DFT results

Pd2AuAl (space group P4/mmm) by hybrid DFT (HSE06) => elastic constant C13 142.3 GPa, elastic constant C33 193.2 GPa, elastic constant C44 74.76 GPa, ν_VRH 0.361, longitudinal sound velocity vl (polycrystalline) 4.310 km s⁻¹, transverse sound velocity vt of the polycrystalline aggregate 2.007 km s⁻¹